DFT results

PBE predicts that a La<sub>3</sub>Mg(221) slab (Pm-3m) has a vacuum work function of 3.0 eV.
r2SCAN+rVV10 gives the (01-12) surface of La3SbAs2 (P-3m1) a vacuum work function of 3.8 eV.
r²SCAN gives the (012) surface of MoCoP (Pnma) a vacuum work function of 4.3 eV.
r²SCAN gives a rock-salt vanadium monohydride(331) slab (Fm-3m) a vacuum work function of 4.1 eV.
r2SCAN+rVV10 predicts that the (010) surface of BaTh4IrPt4 (Cmcm) has a vacuum work function of 2.4 eV.
r²SCAN predicts that a ZrAu<sub>2</sub>Hg(211) slab (Fm-3m) has a vacuum work function of 4.3 eV.
PBE gives a C15 LaIr<sub>2</sub>(111) slab a vacuum work function of 2.8 eV.
PBE gives a Lu<sub>2</sub>In(11-20) slab (P6<sub>3</sub>/mmc) a vacuum work function of 3.6 eV.
PBE gives the (111) surface of Y3Pb (Pm-3m) a vacuum work function of 3.4 eV.
PBE gives a Th<sub>3</sub>Sn(110) slab (Pm-3m) a vacuum work function of 3.5 eV.
r²SCAN gives a CaRu<sub>3</sub>C(110) slab (Pm-3m) a vacuum work function of 3.2 eV.
PBE gives a Ba<sub>3</sub>Cu<sub>2</sub>Au<sub>2</sub>(010) slab (Immm) a vacuum work function of 2.3 eV.
r²SCAN gives a CaY<sub>2</sub>Cu<sub>3</sub>Si<sub>3</sub>(0001) slab (P-6m2) a vacuum work function of 1.8 eV.
r²SCAN predicts that an AcThN<sub>2</sub>(10-14) slab (R-3m) has a vacuum work function of 2.3 eV.
r2SCAN+rVV10 gives a CaAu<sub>2</sub>(112) slab (I4/mmm) a vacuum work function of 3.4 eV.
r²SCAN gives a PdPtIn(310) slab (C2/m) a vacuum work function of 4.8 eV.
When WC (P-6m2) is measured, the work function is 3.6 eV (Richardson constant 2.7 A/cm2K2). r2SCAN+rVV10 gives a cubic tungsten carbide(100) slab a vacuum work function of 4.5 eV.
r²SCAN predicts that an AcPd<sub>2</sub>Al(101) slab (Pnma) has a vacuum work function of 2.6 eV.
r2SCAN+rVV10 predicts that a B1 lanthanum monotelluride(100) slab has a vacuum work function of 2.9 eV.
r²SCAN gives a ScW<sub>2</sub>(111) slab (Fd-3m) a vacuum work function of 3.0 eV.
r2SCAN+rVV10 predicts that a BaAlSi(10-12) slab (P6<sub>3</sub>/mmc) has a vacuum work function of 3.2 eV.
r2SCAN+rVV10 predicts that the (010) surface of Th3Si5Te (Ama2) has a vacuum work function of 5.0 eV.
PBE predicts that an alpha-tantalum hemicarbide(0001) slab (P-3m1) has a vacuum work function of 4.8 eV.
PBE gives a CeZrReOs<sub>3</sub>(0001) slab (P-3m1) a vacuum work function of 2.6 eV.